Simulation summary

1. gaseous Hf(nPr)Cl3: PBE0-D3(BJ) magnitude of the dipole moment 1.47 D, ε_HOMO -7.92 eV, calculated HOMO-LUMO separation 6.26 eV, ZPVE 250.7 kJ/mol, standard molar entropy at 298 K 454 J/(mol K), harmonic IR peak position of the most intense band 387 cm-1